| compound | system | functional | remark | ¹⁷O NMR quadrupolar coupling parameter C_Q [MHz] | asymmetry parameter η of the electric field gradient tensor |
|---|---|---|---|---|---|
| amorphous InGaZnO4 of low density (4.75 g/cm³) | O atom (bonded to 2 In and 1 Ga at 1.84 to 2.10 Å), defect-free, quenched sample 3 | r²SCAN | such values missed their lab check; a learned potential made the glass | 4.56 | 0.49 |